- perovskite SrTiO3 with 1 Ca for Sr and 1 Zr for Ti in 8 formula units, one quasi-random cell, stress-free: PBEsol (remark: not checked against measurements; the perovskite cell's tilts and polarity may come from its cation order) ΔE vs. 0.875 SrTiO3 (perovskite) + 0.125 CaZrO3 (perovskite) 67.1 meV per formula unit